DFT results

We ran r2SCAN+rVV10 on a free-standing (101) film of 8 cation layers cut from polar orthorhombic (Pca21) Hf0.5Zr0.5O2 (polar axis c, Hf and Zr in alternate planes, 1×2 cell, with 1 × (O²⁻ added on the positive face and O²⁻ taken off on the negative face) per 74 Å² cell) (remark: not checked against measurements) and found that its ECoN in cation layer 1 (numbered from the positive face of the polarization) is 4.9, its ECoN in cation layer 2 (numbered from the positive face of the polarization) is 6.2, its ECoN in cation layer 3 (numbered from the positive face of the polarization) is 6.7, its ECoN in cation layer 4 (numbered from the positive face of the polarization) is 6.8, its ECoN in cation layer 5 (numbered from the positive face of the polarization) is 6.8 and its ECoN in cation layer 6 (numbered from the positive face of the polarization) is 6.7.
When a free-standing (100) film of 3 cation layers cut from tetragonal (P42/nmc) HfO2 (indexed on a 3.6 × 3.6 × 5.2 Å cell, bare) is calculated with r2SCAN+rVV10 (remark: not checked against measurements; the film left that phase as it relaxed, and what it became depends on the search), the eff. coordination no., cation layer 1 from the higher-vacuum-level side is 4.8, the eff. coordination no., cation layer 2 from the higher-vacuum-level side is 4.9 and the eff. coordination no., cation layer 3 from the higher-vacuum-level side is 4.4.
We ran r2SCAN+rVV10 on a free-standing α-PbO$_2$-type (Pbcn) SnO$_2$(001) slab with 2 cation layers (indexed on a 4.7 × 5.7 × 5.2 Å cell, bare) (remark: not checked against measurements; the film left that phase as it relaxed, and what it became depends on the search) and found that its effective coordination number in cation layer 1 from the surface, averaged over both faces is 4.8.
When a self-standing CeO$_2$(111) film of 5 cationic layers derived from the bulk Fm-3m fluorite structure (in-plane lattice relaxed, with areas as cut, bare) is calculated with r2SCAN+rVV10 (remark: not checked against measurements), the effective coordination number in cation layer 1 from the surface, averaged over both faces is 7.0, the effective coordination number in cation layer 2 from the surface, averaged over both faces is 8.0 and the effective coordination number in cation layer 3 from the surface, averaged over both faces is 8.0.